Formula; Symmetry; Case; Theory; Remark; ω_max(Γ) [cm⁻¹]
BaBi2O4; Cmcm; -; MACE-MPA-0 (machine-learned potential); without LO-TO splitting; 481
Hf3Zr2TiCu6; Cmm2; -; PET-MAD-S 1.6 (machine-learned potential); without LO-TO splitting; 226
CoCu; Pm-3m; -; DFT-r2SCAN; without LO-TO splitting; 272
La2DyAg; I4/mmm; -; PET-OMat-S (machine-learned potential); without LO-TO splitting; 103
silver copper sulfide (AgCuS); Cmcm; ε_biax = -1% in the (001) plane; SevenNet-0 (machine-learned potential); without LO-TO splitting; 277
Al7Bi3As2Sb2; R3m; -; PET-MAD-S 1.6 (machine-learned potential); without LO-TO splitting; 352
YCuGa; C2/m; -; DFT-HSE06; without LO-TO splitting; 220
BaAlCuTe2Se; Cmc21; -; PET-OMat-S (machine-learned potential); without LO-TO splitting; 261
MnFe2Ga3; Cmmm; -; PET-OMat-S (machine-learned potential); without LO-TO splitting; 258
CsBiTe2; R3m; -; DFT-HSE06; without LO-TO splitting; 128
Lu5TiZn6; Immm; -; MACE-MPA-0 (machine-learned potential); without LO-TO splitting; 132
HfAuSi2; P4/nmm; -; DFT-PBEsol; without LO-TO splitting; 301
VPt5Ag2; I4/mmm; -; PET-OMat-S (machine-learned potential); without LO-TO splitting; 198
Au3VSSe3; R3m; -; PET-OMat-S+D3(BJ) (machine-learned potential); without LO-TO splitting; 358
Co4Fe3Ni; P-4m2; -; MEAM (force field); without LO-TO splitting; 289
IrCo2RuSi4; Pmmm; -; PET-OMat-S (machine-learned potential); without LO-TO splitting; 379